When non-crystalline Si-Ti-O (cation ratio Si:Ti = 90:10) is calculated with r2SCAN (remark: a learned potential made the glass), the calculated band gap including tail states is 4.19 eV. We ran r2SCAN on non-crystalline yttrium aluminum zirconium oxide (Y0.9Al0.05Zr0.05O1.525) (remark: a learned potential made the glass) and found that its static dielectric constant is 18.1. When non-crystalline Zr-Ti-O (cation ratio Zr:Ti = 51:49) is calculated with r2SCAN+rVV10 (remark: a learned potential made the glass), the mass density (ρ) is 4.801 g/cm^3, the Young's modulus E is 137 GPa, the average cation coordination number is 6.21, the avg. bond length is 2.054 angstrom and the energy of formation ΔE_f is -3.49 eV/atom. We ran r2SCAN with HSE06's shift on amorphous Zn60Sn23Si12Hf5 oxide (remark: a learned potential made the glass) and found that its refractive index at a wavelength of 633 nm is 1.935. We ran r2SCAN with HSE06's shift on non-crystalline Ge-Te-S (33 at.% Te and 17 at.% S, balance Ge) (remark: a learned potential made the glass; this method failed a lab check: Tauc gap, between like materials) and found that its calculated Tauc gap energy E_T is 0.440 eV. We ran HSE06 on amorphous As24Sb10Se66 (remark: a learned potential made the glass) and found that its calculated band gap E_g excluding band-tail states is 2.08 eV. We ran a learned potential on non-crystalline aluminum silicon yttrium oxide (Si/(Al+Si+Y) = 0.36, Y/(Al+Si+Y) = 0.09) and found that its mass density (ρ) is 2.869 g/cm^3, its number density (ρ_N) is 77.39 atoms/nm³ and its average cation coordination number is 4.433. We ran r2SCAN with HSE06's shift on non-crystalline Se-Ge-Sb (31 at.% Ge and 24 at.% Sb, balance Se) (remark: a learned potential made the glass) and found that its refractive index at a wavelength of 1550 nm is 3.854. We ran r2SCAN+rVV10 on non-crystalline Te-Ge (27 at.% Ge, balance Te) (remark: a learned potential made the glass) and found that its mass density (ρ) is 5.368 g/cm^3, its Young's modulus E is 19.2 GPa, its mean coordination number ⟨r⟩ is 2.63, its avg. bond length is 2.692 angstrom and its energy of formation ΔE_f is 0.0715 eV/atom. We ran r2SCAN+rVV10 on non-crystalline Se-Ge-Te (34 at.% Ge and 20 at.% Te, balance Se) (remark: a learned potential made the glass) and found that its mass density (ρ) is 4.604 g/cm^3, its Young's modulus E is 18.9 GPa, its mean coordination number ⟨r⟩ is 2.67, its avg. bond length is 2.463 angstrom and its energy of formation ΔE_f is -0.123 eV/atom. We ran r2SCAN+rVV10 on non-crystalline hafnium titanium strontium oxide (Ti/(Hf+Ti+Sr) = 0.24, Sr/(Hf+Ti+Sr) = 0.2) (remark: a learned potential made the glass) and found that its mass density (ρ) is 6.991 g/cm^3, its Young's modulus E is 112 GPa, its average cation coordination number is 6.18, its avg. bond length is 2.177 angstrom and its energy of formation ΔE_f is -3.59 eV/atom. We ran r2SCAN+rVV10 on non-crystalline Hf-Si-O (cation ratio Hf:Si = 82:18) (remark: a learned potential made the glass) and found that its mass density (ρ) is 8.185 g/cm^3, its Young's modulus E is 132 GPa, its average cation coordination number is 5.86, its avg. bond length is 2.041 angstrom and its energy of formation ΔE_f is -3.58 eV/atom. When amorphous Sb29Ge8Se53Te10 is calculated with r2SCAN (remark: a learned potential made the glass), the static dielectric constant is 22.3. When non-crystalline Te-Ge-Sb-Si (25 at.% Ge, 20 at.% Sb and 7 at.% Si, balance Te) is calculated with r2SCAN (remark: a learned potential made the glass), the static dielectric constant is 30.3. When non-crystalline ITO (In:Sn = 66:34) is calculated with r2SCAN with HSE06's shift (remark: a learned potential made the glass), the refractive index at a wavelength of 633 nm is 2.111. When non-crystalline AlMgON (33.7 at.% Al, 11.2 at.% Mg, 41.9 at.% O and 13.2 at.% N) is calculated with r2SCAN+rVV10 (remark: a learned potential made the glass), the mass density (ρ) is 3.009 g/cm^3, the Young's modulus E is 163 GPa, the average cation coordination number is 4.37, the avg. bond length is 1.884 angstrom and the energy of formation ΔE_f is -2.66 eV/atom. We ran r2SCAN+rVV10 on amorphous In18Ge16Se55Te11 (remark: a learned potential made the glass) and found that its mass density (ρ) is 4.980 g/cm^3, its Young's modulus E is 23.3 GPa, its mean coordination number ⟨r⟩ is 3.01, its avg. bond length is 2.575 angstrom and its energy of formation ΔE_f is -0.318 eV/atom. We ran r2SCAN on a-Co-Nb-Si (16 at.% Nb and 11 at.% Si, balance Co) (remark: a learned potential made the glass) and found that its mass density (ρ) is 8.441 g/cm^3, its mean coordination number ⟨r⟩ is 12.4, its avg. bond length is 2.578 angstrom and its energy of formation ΔE_f is -0.0418 eV/atom. When non-crystalline aluminum silicon tantalum oxide (Si/(Al+Si+Ta) = 0.25, Ta/(Al+Si+Ta) = 0.25) is calculated with r2SCAN (remark: a learned potential made the glass), the per-atom formation energy is -3.012 eV/atom. We ran r2SCAN on non-crystalline zinc tin gallium oxide (Sn/(Zn+Sn+Ga) = 0.19, Ga/(Zn+Sn+Ga) = 0.14) (remark: a learned potential made the glass) and found that its static dielectric constant is 13.8. When non-crystalline silicon zirconium boron phosphorus oxide (Zr/(Si+Zr+B+P) = 0.19, B/(Si+Zr+B+P) = 0.16, P/(Si+Zr+B+P) = 0.06) is calculated with r2SCAN+rVV10 (remark: a learned potential made the glass), the mass density (ρ) is 2.710 g/cm^3, the Young's modulus E is 56.5 GPa, the average cation coordination number is 4.13, the avg. bond length is 1.692 angstrom and the energy of formation ΔE_f is -2.97 eV/atom. When non-crystalline Hf-Si-O (cation ratio Hf:Si = 83:17) is calculated with r2SCAN+rVV10 (remark: a learned potential made the glass), the mass density (ρ) is 8.315 g/cm^3, the Young's modulus E is 133 GPa, the average cation coordination number is 5.93, the avg. bond length is 2.051 angstrom and the energy of formation ΔE_f is -3.59 eV/atom. We ran r2SCAN on non-crystalline SiB2.125 (mass density 2.172 g cm⁻³) (remark: a learned potential made the glass) and found that its static dielectric constant is 19.0. When non-crystalline gallium tin zinc oxide (Sn/(Ga+Sn+Zn) = 0.39, Zn/(Ga+Sn+Zn) = 0.22) is calculated with r2SCAN (remark: a learned potential made the glass), the static dielectric constant is 13.8.